Computed values

formula, symmetry, system, method, remark, result
Mo2RuTe4, P-1, "(001) surface, 14.1 Å film", r2SCAN meta-GGA, -, surface energy σ 0.24 J m-2
CsRbTeF6, P3, "neutral F vacancy defect (4-fold site), 27-atom supercell, referenced to the pure elements", HSE06 hybrid DFT, -, ΔE_f 4.01 eV
PtNi2, -, "(010) film, ~11 Å thick", WC, -, density of states within about 0.2 eV of the Fermi energy 1.492 states/eV per atom; spin polarisation of the electronic states near the Fermi level -61.51 %; maximum local spin moment 0.785 μ_B
Ga4AlN3P2, C2, "In on the Ga site (4-fold site), 1 out of 12", r2SCAN meta-GGA, -, "a-axis lattice constant 10.87 Å; b 4.918 Å; c lattice constant 7.676 Å; ⟨d_NN⟩ (dopant site, 2-fold coordination) 2.170 Å; volumetric strain based on volume per atom 1.856 %"
Hf4TaSe10, C2/m, "neutral interstitial Cu atom, calculated in a cell of 30 atoms", HISS, "doubtful: the cells may differ in a second way, such as a distortion that only some of them made, so their differences needn't come from the stated change", density of states within about 0.4 eV of the Fermi energy 0.132 states/eV per atom
Co2Pd2Ni5, -, "(100) film, thickness ≈ 10 Å, indices referred to the ordered cell, Mn substituted for the outermost Co", DFT (PBEsol), -, density of states within about 0.2 eV of the Fermi energy 1.160 states/eV per atom; spin polarisation of the electronic states near the Fermi level -64.55 %; maximum local spin moment 3.937 μ_B
Pd2CuIn4, R-3m, -, SevenNet-l3i5 (machine-learned potential), -, lowest ω_opt(Γ) (< 0 if imaginary) 45.70 cm⁻¹
V2WMoTe8, P3m1, -, r2SCAN+rVV10, -, maximum local spin moment 1.247 μ_B
TiRh3, Pm-3m, "Zn substituting for Rh, 1 in 24", HSE06 hybrid DFT, -, energy of substitution 0.11 eV
HfTaSe4, P-3m1, "neutral Ta-on-Hf antisite defect, calculated in a cell of 36 atoms", HSE06+D3(BJ), -, density of states within about 0.4 eV of the Fermi energy 0.323 states/eV per atom
Nb6VPt, I4/mmm, -, r2SCAN+SOC, doubtful: it includes the strain energy of another functional's geometry, formation enthalpy -0.18 eV per atom
W11Mo5, Pm, "neutral W vacancy (site 1 of 8), 32-atom cell", HSE06 hybrid DFT, -, density of states within about 0.4 eV of the Fermi energy 0.382 states/eV per atom
Sc3Ni8In, R3m, -, r2SCAN+rVV10, -, density of states within about 0.4 eV of the Fermi energy 0.789 states/eV per atom
SrLaSi4, I-4m2, -, r2SCAN meta-GGA, -, a-axis lattice constant 4.446 Å; c lattice constant 13.59 Å
ScHfPd6, P4/mmm, "Cd substituting for Pd (next to 4 Hf and 8 Pd), 1 in 24", r2SCAN+rVV10, doubtful, energy of substitution 0.78 eV
TiFeCoSn, F-43m, -, SOGGA, doubtful: it includes the strain energy of another functional's geometry, formation enthalpy -0.39 eV per atom
ZrPdSi, Pnma, "Nb substituting for Zr, 1 in 8", r2SCAN meta-GGA, -, "a-axis lattice constant 6.600 Å; b 3.887 Å; c lattice constant 7.589 Å; ⟨d_NN⟩ (dopant site, 15-fold coordination) 3.033 Å; volumetric strain based on volume per atom -1.138 %"
TaSn2PtSe8, Pm, "sheet, 1 layer", SOGGA, -, density of states within about 0.2 eV of the Fermi energy 0.253 states/eV per atom
Y3PtZn3Si2, P-62m, -, r2SCAN meta-GGA, -, calculated electronic band gap 0.00 eV
ScTi3In3, P63/m, "(0001) surface, 11.7 Å film", HSE06 hybrid DFT, -, work function Φ 4.05 eV
Cd5ZnS4Se2, P1, "Cl on the S site (site 1 of 4), 1 out of 8", r2SCAN+D3(BJ)-ATM+SOC, doubtful: it includes the strain energy of another functional's geometry, energy of substitution 0.91 eV
Ca2Pt4Al3Si, P-4m2, "Sn substituting for Al (5-fold site), 1 in 12", BEEF-vdW, -, density of states within about 0.4 eV of the Fermi energy 0.488 states/eV per atom
BaCuBi(110), I4_1md, 10.0 Å slab, r2SCAN meta-GGA, -, surface energy σ 0.51 J m-2
MgLaNi2Si2(11-20), P-3m1, 6.1 Å slab, HSE06 hybrid DFT, -, work function Φ 3.89 eV